We ran r²SCAN on Cl-doped Σ9 (114)[1-10] symmetric tilt grain boundary in bcc W (area per solute atom of 0.85 nm²) (remark: not checked against measurements) and found that its free-surface segregation energy from a substitutional site in bulk W (negative if bound) (solute at its most stable site on either fracture surface) is -7.91 eV.